DFT results

Calculations on CO adsorbed on chlorinated α-Al2O3(0001), with 5.1 terminal Cl and 5.1 bridging OH per nm² (coverage 0.73 per nm², intact) with r2SCAN+rVV10 yield a deformation energy of the substrate of 0.15 eV, an E(adsorbate in adsorbed geometry) − E(relaxed free adsorbate) of 0.00 eV, an E_int between the deformed adsorbate and surface of -0.41 eV, a dispersion component of the adsorption energy from the nonlocal correlation functional of -0.14 eV, an adsorption-induced change in zero-point energy of 0.05 eV and a highest harmonic vibrational frequency of the adsorbate of 2224 1/cm. With r2SCAN+rVV10, we obtain for pyridine adsorbed on Si(111), with one OH on each top Si atom (0.87 intact molecules per nm²) (remark: an idealized termination) a deformation energy of the substrate of 0.20 eV, an E(adsorbate in adsorbed geometry) − E(relaxed free adsorbate) of 0.01 eV, an E_int between the deformed adsorbate and surface of -0.89 eV and a dispersion component of the adsorption energy from the nonlocal correlation functional of -0.25 eV. With r2SCAN+rVV10, we obtain for EtOH adsorbed on bare NiO(100) (coverage 0.73 per nm², intact) (remark: no Hubbard U) a deformation energy of the substrate of 0.07 eV, an E(adsorbate in adsorbed geometry) − E(relaxed free adsorbate) of 0.02 eV, an E_int between the deformed adsorbate and surface of -1.05 eV and a dispersion component of the adsorption energy from the nonlocal correlation functional of -0.27 eV. Calculations on GaEt3 adsorbed on bare β-Si3N4(0001) (0.67 intact molecules per nm²) with r2SCAN+rVV10 (remark: partly dissociated, with a bond stretched by over 18%; the surface is metastable, as it has a lower form; at best metastable, as a reacted form is lower in r2SCAN+rVV10) yield a deformation energy of the substrate of 1.04 eV, an E(adsorbate in adsorbed geometry) − E(relaxed free adsorbate) of 4.03 eV, an E_int between the deformed adsorbate and surface of -8.73 eV and a dispersion component of the adsorption energy from the nonlocal correlation functional of -0.67 eV. With r2SCAN+rVV10, we obtain for N₂O adsorbed at the bare (001) face of monoclinic HfO₂ (0.95 intact molecules per nm²) (remark: the surface is metastable, as it has a lower form) a deformation energy of the substrate of 1.68 eV, an E(adsorbate in adsorbed geometry) − E(relaxed free adsorbate) of 3.77 eV, an E_int between the deformed adsorbate and surface of -6.21 eV, a dispersion component of the adsorption energy from the nonlocal correlation functional of -0.28 eV, an adsorption-induced change in zero-point energy of 0.05 eV and a highest harmonic vibrational frequency of the adsorbate of 1493 1/cm. With r2SCAN+rVV10, we obtain for Ta(NMe2)5 adsorbed on Ge(100)-(2×1), with one H on each dimer atom (0.78 intact molecules per nm²) (remark: at best metastable, as a reacted form is lower in r2SCAN+rVV10) a deformation energy of the substrate of 0.02 eV, an E(adsorbate in adsorbed geometry) − E(relaxed free adsorbate) of 0.03 eV, an E_int between the deformed adsorbate and surface of -0.86 eV and a dispersion component of the adsorption energy from the nonlocal correlation functional of -0.67 eV. Calculations on CCTBA adsorbed on bare Pd(111) (0.61 intact molecules per nm²) with r2SCAN+rVV10 (remark: partly dissociated, with a bond stretched by over 18%) yield a deformation energy of the substrate of 0.28 eV, an E(adsorbate in adsorbed geometry) − E(relaxed free adsorbate) of 6.54 eV, an E_int between the deformed adsorbate and surface of -12.30 eV and a dispersion component of the adsorption energy from the nonlocal correlation functional of -1.57 eV. Calculations on TaCl₅ on the clean rutile TiO₂(110) surface (0.87 intact molecules per nm²) with r2SCAN+rVV10 (remark: at best metastable, as a reacted form is lower in r2SCAN+rVV10) yield a deformation energy of the substrate of 0.07 eV, an E(adsorbate in adsorbed geometry) − E(relaxed free adsorbate) of 0.06 eV, an E_int between the deformed adsorbate and surface of -1.01 eV, a dispersion component of the adsorption energy from the nonlocal correlation functional of -0.48 eV, an adsorption-induced change in zero-point energy of 0.02 eV and a highest harmonic vibrational frequency of the adsorbate of 425 1/cm.